Simulation summary

a free-standing (011) film of 8 cation layers cut from polar orthorhombic (Pca21) HfO2, polar axis c, with 2 × (F⁻ added on the positive face and O replaced by F on the negative face) per 37 Å² cell; r²SCAN+rVV10 (remark: not checked against measurements; it may have no barrier to the lower form; only metastable); d_1,2 (cation layers numbered from the P+ surface) 1.502 Å; d_2,3 (cation layers numbered from the P+ surface) 1.842 Å; d_3,4 (cation layers numbered from the P+ surface) 1.687 Å; d_4,5 (cation layers numbered from the P+ surface) 1.711 Å; d_5,6 (cation layers numbered from the P+ surface) 1.707 Å; d_6,7 (cation layers numbered from the P+ surface) 1.805 Å
freestanding (100)-oriented tetragonal ZrO₂ (P42/nmc) thin film with a thickness of 5 cation layers, bare slab, Miller indices for a 3.6 × 3.6 × 5.2 Å cell; r²SCAN+rVV10 (remark: not checked against measurements); interlayer spacing between cation layers 1 and 2 (numbered from the surface, averaged over both faces) 1.362 Å; interlayer spacing between cation layers 2 and 3 (numbered from the surface, averaged over both faces) 2.008 Å
a free-standing (110) film of 6 cation layers cut from tetragonal (P42/nmc) Hf0.5Zr0.5O2, indexed on a 3.6 × 3.6 × 5.2 Å cell, Hf and Zr in alternate planes, 2×1 cell, bare, held to its symmetry; r²SCAN+rVV10 (remark: not checked against measurements; keeps its phase only while its symmetry is held); interlayer spacing between cation layers 1 and 2 (numbered from the surface, averaged over both faces) 2.593 Å; interlayer spacing between cation layers 2 and 3 (numbered from the surface, averaged over both faces) 2.559 Å; interlayer spacing between cation layers 3 and 4 (numbered from the surface, averaged over both faces) 2.548 Å